Computed values

| compound | space group | theory | result |
|---|---|---|---|
| BeZn4Se3Te2 | #44 | r2SCAN meta-GGA | calculated band gap 1.75 eV |
| Ga2AlPBi2 | #119 | BLYP | density of states within about 0.2 eV of the Fermi level 0.050 states/eV per atom |